DFT results

PBEsol predicts that a (010) slab of Ba3MgGe2 (Ibam) (15.3 Å film) has an E_vac − E_CBM of 1.94 eV. PBEsol predicts that the (100) surface of Pb5S2Se3 (Immm) (8.5 Å film) has an E_vac − E_CBM of 3.72 eV. PBEsol predicts that a sheet of GaSe2 has an E_vac − E_CBM of 3.90 eV. LDA gives a sheet of TiSn4S5Se5 (remark: doubtful) an E_vac − E_CBM of 5.97 eV. r2SCAN+rVV10 predicts that a (110) slab of CaV3O8 (C2/m) (14.0 Å film) has an E_vac − E_CBM of 4.76 eV. rVV10 gives a sheet of AgNCO (P2_1/m) (1 layer) an E_vac − E_CBM of 4.42 eV. HISS gives a neutral Al vacancy in a sheet of GaAlSe3 (60-atom cell) (remark: doubtful) an E_vac − E_CBM of 5.84 eV. r2SCAN+SOC predicts that the (11-20) surface of NbW2AlN4 (P3m1) (6.0 Å film) has an E_vac − E_CBM of 3.56 eV. HISS+SOC gives a (010) slab of CaBi2O4 (Fdd2) (11.9 Å film) an E_vac − E_CBM of 1.72 eV. HSE06 gives a (11-20) slab of SrCaNI (R-3m) (9.6 Å film) an E_vac − E_CBM of 2.04 eV. HSE06 predicts that a (100) film of RbCaSb (about 11 Å thick, with Ba for the outermost Ca) has an E_vac − E_CBM of 1.55 eV. HSE12s predicts that a (001) slab of Ru2ZnO6 (P4_2/mnm) (9.1 Å film) (remark: doubtful) has an E_vac − E_CBM of 5.85 eV. WC predicts that a (100) film of Rb2MgHF3 (about 10 Å thick ({100} on the underlying tetragonal axes), with Tl for the outermost Rb) has an E_vac − E_CBM of 2.65 eV. PBEsol predicts that a (010) slab of Rb2Cu2ZrS4 (C2/m) (3.8 Å film) has an E_vac − E_CBM of 1.99 eV. LDA gives the (001) surface of SrHN (Cmcm) (8.1 Å film) an E_vac − E_CBM of 1.81 eV. r2SCAN predicts that the point defect S(Cl) (site 3 of 3) in a sheet of VNICl3 (8.33% S) (remark: doubtful) has an E_vac − E_CBM of 6.11 eV. rVV10 predicts that a sheet of Sb2OSSe (C2/m) (1 layer) has an E_vac − E_CBM of 3.67 eV. r2SCAN+D4+SOC gives a (010) slab of InGa2P2Sb (Cm) (8.2 Å film) an E_vac − E_CBM of 3.94 eV. HSE06 gives the (010) surface of K2PdF3Br (Amm2) (19.8 Å film) an E_vac − E_CBM of 3.17 eV. GAM gives a (100) slab of Sc2S2Se (Immm) (14.9 Å film) an E_vac − E_CBM of 3.86 eV. rSCAN gives a (110) slab of antifluorite Mg2Ge (13.5 Å film) an E_vac − E_CBM of 3.44 eV. optB88-vdW predicts that the (100) surface of Tl2HgSnTe4 (I-42m) (8.4 Å film) has an E_vac − E_CBM of 4.30 eV. HSE06 predicts that the point defect Ni(Pt)× in a sheet of Pt3NiO8 (36-atom cell) has an E_vac − E_CBM of 6.40 eV. EV93 gives a sheet of CuGeO3 (C2/m) (1 layer) (remark: not the ground state) an E_vac − E_CBM of 5.25 eV.